formula  system  method  atomic spin population (Voronoi partitioning) [electrons]
Si-I  N_Si-Al_Si, charge -1, spin 1/2, about Cs symmetry, nucleus: Si with 3 Si at 2.33 Å, with the most spin  DD-PBE0 on HSE06 geometries  0.484